1. ordered GaP0.75Sb0.25 [P3m1, No. 156], neutral P interstitial, 32-atom cell, from the pure elements: BLYP (remark: doubtful: it includes the strain energy of another functional's geometry) E_form 3.2 eV